Simulation summary

According to r2SCAN+rVV10, orthorhombic CaSO₄(010) covered by monoclinic BiVO₄(010) has a work of separation of 0.656 J m⁻², a minimum atom–atom distance between film and substrate of 2.51 Å and an interface dipole (ID) of 0.0669 eV.

At the r2SCAN+rVV10 level, cubic SnTe(100) covered by cubic TiN(100) (remark: this method failed a lab check: work of separation) shows a work of separation of 0.704 J m⁻².